- thermal ALD of NiSi from sequential Ni(PF3)4 and then Si3H8 pulses on mixed Ni/Si-terminated NiSi(010) (b < a < c axis setting), doses: 10 Pa for 2 s then 100 Pa for 10 s, with 5 s purges: a mean-field microkinetic model on rev-vdW-DF2 (worse than guessing on published processes) (remark: this model missed its lab check; no growth of NiSi; that may be false, as this functional puts deposition too far uphill) net Ni growth per cycle (100 °C) 0.00 atoms/nm², net Si growth per cycle (100 °C) 0.00 atoms/nm², net Ni growth per cycle (200 °C) 0.00 atoms/nm², net Si growth per cycle (200 °C) 0.00 atoms/nm², net Ni growth per cycle (300 °C) 0.00 atoms/nm², net Si growth per cycle (300 °C) 0.00 atoms/nm²
- plasma-free ALD of Ni metal on Ni(111) by successive pulses of Ni(CH2CHCH2)2, O2 and NH3, doses: 10 Pa for 2 s then 100 Pa for 10 s then 100 Pa for 10 s, with 5 s purges: a mean-field microkinetic model on optB88-vdW//rev-vdW-DF2 (worse than guessing on published processes) (remark: this model missed its lab check; the model has no sink for the precursor's carbon, so any that stays limits growth; saturation is unsure, as dense layers rebuild the surface; unlimited, CVD-like growth from an endless supply of gas, with solid C favoured) net Ni growth per cycle (300 °C) 19 atoms/nm², net Ni growth per cycle (400 °C) 79 atoms/nm²